Calculated properties

We ran DFT (r2SCAN) on Heusler YPd2Pb (Fm-3m) (remark: without LO-TO splitting) and found that its top optical phonon is 151 cm⁻¹.